Calculated properties

At the LAK level, interstitial O in a stack of orthorhombic Hf0.5Zr0.5O2 between TiN(111) electrodes with 5.6 more O per nm² (separation of 1.5 Å from the electrode's top atomic plane facing interface 2, areal concentration 6.3×10¹³ cm⁻²) (remark: one site in one model; the defect moves or rebonds away from this site; not checked against measurements) shows an E_f at the electrode's EF (O2 molecule reference) of -3.73 eV.
At the r²SCAN+rVV10 level, a surface Rh atom (bonded to 9 Rh, and to O of the adsorbate; 0.1 Å above the adsorbate-free surface's top heavy atom; one of 2 alike) beside intact adsorbed acetylacetone (enol) on adsorbate-free Rh (111) facet (1.01 nm⁻² coverage) shows a d_min(Rh–Rh) of 2.65 Å, a length of the longest rhodium–rhodium bond of 2.75 Å and a Rh–O bond length to the adsorbate of 2.33 Å.
According to r²SCAN, a Ga atom (neighbours O at 1.83, 1.84, 1.85 and 1.89 Å; nearest metal Ga at 3.12 Å; 6.7 Å from the defect) at an O vacancy holding one H (charge 0; as H on metal; the missing O was bonded to 1 In, 1 Ga and 2 Zn; nearest metals Ga at 1.6 Å, Zn at 1.9 Å, In at 2.6 Å, Zn at 2.6 Å and Zn at 3.6 Å) in amorphous In-Ga-Zn oxide (In:Ga:Zn = 1:3:2) (remark: not checked against measurements; a learned potential made the glass; it may ionize in a larger cell; this method's Ga and In couplings were 30 to 70% too small in two measured radicals; the isotropic part lacks core polarization; this form is never the stable one in HSE06) has a ⁶⁹Ga isotropic hyperfine coupling constant of 59.2 MHz, a gallium-69 principal hyperfine value of least magnitude of 57.8 MHz, an intermediate-magnitude principal component of the gallium-69 hyperfine interaction of 58.0 MHz and a principal ⁶⁹Ga hyperfine coupling constant of largest magnitude of 61.8 MHz.
At the DD-PBE0 on HSE06 geometries level, the point defect Au_Zn in zinc oxide (charge 0, spin 1/2, about Cs symmetry, nucleus: Zn with 4 O at 1.95 to 2.02 Å, 2.97 Å from the atom with the most spin, mean of 2 alike) (remark: the isotropic part lacks core polarization) shows an isotropic hyperfine coupling constant of ⁶⁷Zn of -7.09 MHz and a ⁶⁷Zn dipolar hyperfine coupling T (A∥ = a_iso + 2T) of -0.61 MHz.
According to LDA on r²SCAN geometries, glide on (110) with slip vector 1/2[1-10] in cadmium telluride (#216) (remark: not checked against measurements) has a γ_usf, relaxed parallel as well as perpendicular to the slip plane of 558 mJ/m².
At the r²SCAN-D4//ωB97X-D3(BJ) level, the dissociative attachment process e + IrH2Cl2 → H + IrHCl2⁻ in the gas phase (remark: not checked against measurements) shows a thermodynamic threshold (T = 0 K) of 0.04 eV.
According to HSE06-D3(BJ)//r²SCAN+rVV10, the etch step (*Si)Si(OH)3 + H2O2(g) → *Si(OH) + Si(OH)4(g) (H2O2 breaking the last Si-Si back bond; once the site has reacted with 2 H2O) on H-terminated Si(111) (one H per surface Si atom) (lateral cell size: 1.15 nm²) (remark: its k-points omit Γ, so the gap may be too wide) has a calculated electronic band gap of the thin slab prior to the step, with surface states included of 1.93 eV, a vacuum-referenced highest occupied eigenvalue of the slab prior to the step of -5.13 eV and a position of the slab's lowest empty level prior to reaction, with the vacuum level set to zero of -3.20 eV.
According to ωB97M-V/SMD//B3LYP-D4 with no outer waters, the aqueous [Ta(C6H4O2)2(OH)(H2O)2] complex (pentagonal bipyramidal, singlet, ligand bound by 4 phenolic O; ligand, in any protonation state: catecholate) has a HOMO eigenvalue of -7.909 eV, a lowest unoccupied molecular orbital (LUMO) energy (state may be diffuse) of 0.672 eV, a continuum solvation free energy ΔG_solv of -156.1 kJ mol⁻¹ and a dipole moment of 12.10 D.
At the vdW-DF2 level, MeCHO adsorbed on bare Mo(110) (non-dissociative adsorption, θ = 0.89 nm⁻²) (remark: the same calculation in r2SCAN+rVV10 missed its lab check) shows a binding energy to the surface (negative if bound) of -1.38 eV.
At the RPBE//rev-vdW-DF2 level, RuF3 on Al-terminated RuAl(100) (remark: the same calculation in rev-vdW-DF2 missed its lab check; some starts fell apart, so it may be short-lived) shows a ΔE_ads (negative for stable adsorption) of -5.61 eV and a formation energy relative to Ru(s), HF(g) and H2(g) of -1.84 eV.
According to scalar-relativistic ωB97M-V, an isolated pair of neutral K and Pb atoms (lowest electronic state found, relative to the separate atoms) (remark: not checked against measurements; lacks spin-orbit coupling, which matters here) has an interatomic potential at 2.8 Å of -0.855 eV.
At the r²SCAN+rVV10 level, the reaction SiH3CH3(g) → SiH2CH3* + H* (dissociative adsorption; SiH2CH3 goes to the Si atom and H to the Ga atom) at the two atoms of one dimer (bare Si and bare Ga) on clean Si(001)-(2×1) surface (2.36 nm² simulation cell) (remark: this method missed its lab check on barriers; a lower path may exist) shows an energy barrier measured from the adsorbed state of 0.68 eV, a transition-state energy relative to the separated reactants of 0.14 eV, a barrier for the reverse reaction of 1.50 eV and a max(Ej − Ei) over all states i and later states j of the reaction path of 0.68 eV.
At the RPBE//rev-vdW-DF2 level, CHCHCH* → C2H2* + CH* on Ni/Si-terminated NiSi(111) (remark: not checked against measurements) shows an energy change of the surface reaction, each species adsorbed on its own of 0.25 eV.
At the transition-state theory on r²SCAN+rVV10 level, the reaction Ru(tmm)(CO)3 → Ru(tmm)(CO)2* + CO* (Ru(tmm)(CO)3 = tricarbonyl(trimethylenemethane)ruthenium) at a full inhibitor layer of acetic acid (bound by AcOH → C2H3O2* + ½ H2; 7.4 per nm²), less one molecule per cell, on bare (110) face of tungsten (cell footprint 1.48 nm², gas pressure set to 10 Pa) (remark: not checked against measurements; a lower path may exist; an unconfirmed saddle; the inhibitors move aside, over an unknown barrier; with estimated vibrations) shows an Arrhenius activation energy referenced to the adsorbed state at 250 °C of 2.09 eV, a base-10 logarithm of the Arrhenius A factor for reaction from the adsorbed precursor state in s⁻¹ at 250 °C of 10.4, a log10(k/s⁻¹) from the adsorbed state at 250 °C of -9.7, a log10 of the reverse rate constant in s⁻¹ at 250 °C of -9.3 and a log10 of the reactive uptake coefficient at 250 °C of -25.0.
At the rev-vdW-DF2 level, an ordered monolayer of the phosphonic acid C12H11O3P (R-PO(OH)2 → RPO3H* + ½ H2, R = biphenyl-4-yl) on bare TiN(100) surface (grafting density 4.48 molecules/nm², 2 per simulation cell) (remark: not checked against measurements) shows a reaction energy per molecule relative to the uncoated surface and gas-phase molecules (negative = favorable) of -3.57 eV, a reaction energy per unit area relative to the uncoated surface and gas-phase molecules (negative = favorable) of -16.0 eV/nm² and a work function of the unfunctionalized surface of 3.19 eV.
According to HSE06 on r²SCAN geometries, an O atom (bonded to 1 In, 1 Ga and 1 Zn; 3.89 Å from the defect) at interstitial H (charge -1; as a hydroxyl; nearest metals In at 2.4 Å, In at 2.5 Å, Zn at 2.6 Å, Zn at 2.8 Å and Ga at 3.1 Å) in low-density a-InGaZnO4 model with ρ = 5.24 g·cm⁻³ (remark: such values missed their lab check; a learned potential made the glass; metals trap two of the electrons, and in HSE06 such forms are almost never as stable as charge +1; includes a lasting rearrangement of the glass) has an electric quadrupole coupling constant C_Q of the O-17 nucleus of 4.63 MHz.